Computed values

Nb3VMn4 [P4/mmm]; r2SCAN meta-GGA; electronic DOS at the Fermi energy 0.51 per eV per atom
Fe2OF3 [Pmn21]; r2SCAN+U; splitting between the top valence band and the next same-spin band 0.00 eV